Simulation summary

At the r2SCAN+SOC level, Ga2BaTe4 [#66] shows a volume of 36.1 Å³/atom.